{"compound": "Ag2F8Ni", "space_group": "P21/c, #14", "method": "r²SCAN+U", "electron effective mass m* [mₑ]": 1.60}
{"compound": "HO6PRbV", "space_group": "Pbca, #61", "method": "DFT-r2SCAN", "electron effective mass m* [mₑ]": 5.00}